First-principles data

| Crystal | Space group | Theory | Net magnetic moment [μB/atom] |
|---|---|---|---|
| ZrFe3Co8Al4 | I4/mmm | r²SCAN | 1.00 |
| hexagonal Ta2Fe3Ge | P63/mmc | r²SCAN | 0.00 |
| hexagonal CaZnHf2N4 | P63mc | r²SCAN | 0.00 |
| orthorhombic BaMn2N2 | Immm | r²SCAN | 0.00 |